At the rev-vdW-DF2//r2SCAN+rVV10 level, the reaction Hf(hfac)4* → Hf vacancy + Hf(hfac)4(g) at a top Hf atom (originally bonded to 6 F) on (1̄11) HfF₄ surface (cell area 1.78 nm²) (remark: not checked against measurements; a state may be metastable) shows an E_des of the etch product of 0.91 eV.